crystal  space group  system  theory  ionization energy [eV]
KBaSb(11-20)  P63/mmc  d_slab = 8.9 Å  mTASK  2.32
Pb2CdSeTe2  Imm2  (010) surface, 12.4 Å film  r2SCAN+SOC  4.43
Mg4CdTe5(11-20)  R3m  d_slab = 4.6 Å  vdW-DF-C09  5.88
Cs2AuBr7(100)  I4/mmm  d_slab = 4.0 Å  HSE06  6.48